With HSE06+D3, we obtain for a 2D slab of tin tungsten molybdenum sulfide Sn$_{2}$WMo$_{2}$S$_{10}$ (Cm) (2 layers thick) a mean distance to the nearest neighbour of 2.420 Å, a height between the outermost atoms of 9.361 Å and a mean spacing of the layers of 6.232 Å. Calculations on the (0001) face of Ta-W-Co compound Ta$_{2}$WCo$_{9}$ (P$\bar{3}$m1) (12.4-Å-thick slab) with DFT-PBEsol yield a mean distance to the nearest neighbour of 2.471 Å, a distance between the film's outermost nuclei of 10.24 Å and a shortest distance between two atoms of 2.423 Å. With hybrid DFT (HSE06), we obtain for the (11$\bar{2}$0) face of Na$_{2}$TiTeO$_{6}$ (R$\bar{3}$) (10.8-Å-thick slab) a mean distance to the nearest neighbour of 1.941 Å, a distance between the film's outermost nuclei of 10.54 Å and a shortest distance between two atoms of 1.670 Å. Calculations on the (110) surface of ScTe (P4/nmm) (14.1 Å film) with DFT (r2SCAN) yield a mean distance to the nearest neighbour of 2.861 Å, a distance between the film's outermost nuclei of 12.12 Å and a shortest distance between two atoms of 2.785 Å. With DFT (r2SCAN), we obtain for the (100) surface of Hg5SeTe4 (I-4) (15.3 Å film) a mean distance to the nearest neighbour of 2.689 Å, a distance between the film's outermost nuclei of 15.00 Å and a shortest distance between two atoms of 2.492 Å. With DFT (r2SCAN), we obtain for the (110) surface of Bi2Pd (Fm-3m) (11.9 Å film) a mean distance to the nearest neighbour of 2.866 Å, a distance between the film's outermost nuclei of 9.604 Å and a shortest distance between two atoms of 2.769 Å. With DFT-PBEsol, we obtain for a (001) film of Sc3Ir2Ga4 (about 14 Å thick (on the ordered crystal's own axes), with Pb for the outermost Ga) a mean distance to the nearest neighbour of 2.632 Å, a height between the outermost atoms of 13.08 Å and a distance from a replaced site to the nearest atom of the rest of the film of 2.761 Å. Calculations on the (11-20) surface of V2AlC (R3m) (8.6 Å film) with DFT (r2SCAN) yield a mean distance to the nearest neighbour of 2.128 Å, a distance between the film's outermost nuclei of 7.377 Å and a shortest distance between two atoms of 1.889 Å. With DFT (r2SCAN), we obtain for the (001) face of CrB-type manganese monoboride (4.4-Å-thick slab) a mean distance to the nearest neighbour of 1.961 Å, a distance between the film's outermost nuclei of 2.974 Å and a shortest distance between two atoms of 1.766 Å. Calculations on the (10$\bar{1}$0) face of lithium thallium titanium chloride LiTl$_{2}$TiCl$_{6}$ (P$\bar{3}$m1) (11.9-Å-thick slab) with hybrid DFT (HSE06) yield a mean distance to the nearest neighbour of 2.584 Å, a distance between the film's outermost nuclei of 10.03 Å and a shortest distance between two atoms of 2.366 Å. With DFT (r2SCAN), we obtain for the (110) face of Hf-Rh-In compound Hf$_{4}$RhIn (P4/mmm) (9.1-Å-thick slab) a mean distance to the nearest neighbour of 2.856 Å, a distance between the film's outermost nuclei of 7.499 Å and a shortest distance between two atoms of 2.670 Å. Calculations on a sheet of Cu2CrS4 (P-42m) (1 layer) with r2SCAN+rVV10 yield a mean distance to the nearest neighbour of 2.160 Å, a height between the outermost atoms of 2.556 Å and a lattice constant a of 5.215 Å. Calculations on the (010) face of double perovskite Y$_{2}$CoMnO$_{6}$ (11.1-Å-thick slab) with DFT (r2SCAN) yield a mean distance to the nearest neighbour of 1.963 Å, a distance between the film's outermost nuclei of 10.18 Å and a shortest distance between two atoms of 1.812 Å. With DFT (r2SCAN), we obtain for the (11-20) surface of SrMgNiGa (R3m) (4.2 Å film) a mean distance to the nearest neighbour of 2.561 Å, a distance between the film's outermost nuclei of 2.498 Å and a shortest distance between two atoms of 2.281 Å. Calculations on the (101) face of chromium boride Cr$_{3}$B$_{2}$ (P4/mbm) (6.3-Å-thick slab) with DFT-PBEsol (remark: doubtful) yield a mean distance to the nearest neighbour of 1.987 Å, a distance between the film's outermost nuclei of 5.668 Å and a shortest distance between two atoms of 1.736 Å. Calculations on the (001) surface of BaSiSe3 (C2/m) (10.7 Å film) with hybrid DFT (HSE06) yield a mean distance to the nearest neighbour of 2.451 Å, a distance between the film's outermost nuclei of 8.174 Å and a shortest distance between two atoms of 2.204 Å.